Simulation summary

compound & space group & method & remark & result & expt. \\
\hline
Li2MoRuAl4 & P4/mmm & r2SCAN & - & ρ 4.73 g cm⁻³; atomisation energy per atom 3.97 eV/atom; DOS(E_F) 0.463 per eV per atom & - \\
chalcopyrite CdGeP2 & I-42d & evGW0 from r²SCAN & - & E_g^dir (evGW₀) 1.73 eV & band gap 1.8 eV (0 K) \\
CsPN2 & Cmce & HSE06 & - & calculated E_g^dir 4.06 eV & - \\
Li2AgP & C2/c & r²SCAN+rVV10 & - & ρ 3.59 g cm⁻³; atomisation energy per atom 2.98 eV/atom & - \\
Ca5MgP4 & P2_1/m & r²SCAN+rVV10 & - & total (electronic + ionic) dielectric constant 16 & - \\
RbK3Nb3SbO12 & Cm & PBE0 & - & calculated E_g 4.5 eV & - \\
K5BP2Cl2 & Cmmm & the Bethe-Salpeter equation (on r²SCAN's bands) & - & S_1 exciton binding energy (BSE) 1.092 eV; E(first bright exciton) − E(S_1) 205 meV; energy difference ΔE between the first non-dark singlet state and the lowest singlet state 205 meV; total oscillator strength density of the lowest-lying bright exciton 0.13 per nm³; oscillator strength f of the lowest-energy bright exciton, maximized over light polarization 0.4 per nm³; energy of the lowest singlet exciton relative to the lowest triplet 353.8 meV & - \\
AlVO4 & Cmcm & r2SCAN & - & ΔH_f -2.8 eV/atom & - \\
Mg3ScO3N & P4/nmm & HSE06 & - & calculated E_g^dir 1.49 eV; ρ 3.76 g cm⁻³; ΔE vs. competing phases 36 meV/atom & - \\
NbPdSi & Pnma & r²SCAN+rVV10 & - & magnetic moment per atom 0.0 μ_B/atom & - \\
SrHg3 & P63/mmc & r2SCAN & - & calculated E_g 0.0 eV & - \\
Ti3RhH4 & P4/mmm & r2SCAN & - & mean atomic volume 9 Å3/atom & - \\
SrOsSi3 & I4mm & PBEsol & - & full-QHA α_V/3 at room temperature (PBEsol) 11.5 ppm/°C; degree of compensation of positive thermal expansion by NTE modes at room temperature, calculated with PBEsol 0.0 % & - \\
Na2B2O3(OH)2 & P2/c & HSE06 & without LO-TO splitting & top zone-centre optical mode 3051 cm⁻¹ & - \\
Li3Ba4Ge3As2 & Pmm2 & r2SCAN & - & charge-current spin polarization P_j (majority spin positive) 0.0 %; min. plasma freq. over all directions 0.26 eV; free-carrier plasma frequency along the direction where it is highest 1.91 eV; resistivity × mean free path (ρλ) 79.3 10⁻¹⁶ Ω m²; minimum ρλ over the transport axes 48.8 10⁻¹⁶ Ω m²; r.m.s. velocity on the Fermi surface 3.25 10⁵ m/s & - \\
Cs2Cu2HfSe4 & C222 & HSE06 & - & calculated E_g^dir 3.02 eV & - \\